{"formula": "AgInSnTeSe₃", "sg": "P1", "xc": "optB88-vdW", "remark": "doubtful: it includes the strain energy of another functional's geometry", "formation energy from the elements [eV/atom]": -0.31}
{"formula": "CsRbAuAs", "sg": "Ama2", "xc": "PBEsol", "formation energy from the elements [eV/atom]": -0.47}
{"formula": "Li₄HfS₄", "sg": "I-42m", "xc": "SevenNet-l3i5 (machine-learned potential)", "formation energy from the elements [eV/atom]": -1.37}
{"formula": "ZrAuZnSn", "sg": "Pmmm", "xc": "PBEsol", "formation energy from the elements [eV/atom]": -0.46}
{"formula": "SrLiBi", "sg": "I4₁md", "xc": "r2SCAN+D3(BJ)", "formation energy from the elements [eV/atom]": -0.92}
{"formula": "CrFe₄", "sg": "I4/mmm", "xc": "rVV10", "remark": "doubtful: it includes the strain energy of another functional's geometry", "formation energy from the elements [eV/atom]": 0.05}
{"formula": "CsNa2SbSe2S2", "sg": "Fmm2", "xc": "r2SCAN+SOC", "formation energy from the elements [eV/atom]": -0.99}
{"formula": "Ba₂CoIn", "sg": "R3m", "xc": "r2SCAN", "formation energy from the elements [eV/atom]": 0.08}
{"formula": "AgBiSF₂", "sg": "Cmcm", "xc": "PBEsol", "formation energy from the elements [eV/atom]": -1.33}
{"formula": "SrCaIr₂Fe₂Sn₄", "sg": "C222", "xc": "PET-OMat-S (machine-learned potential)", "remark": "not the ground state", "formation energy from the elements [eV/atom]": -0.20}
{"formula": "InGa₃NAs₃", "sg": "Amm2", "xc": "r2SCAN", "formation energy from the elements [eV/atom]": -0.13}
{"formula": "GaSi₂Ge", "sg": "R3m", "xc": "TM", "remark": "doubtful: it includes the strain energy of another functional's geometry", "formation energy from the elements [eV/atom]": 0.28}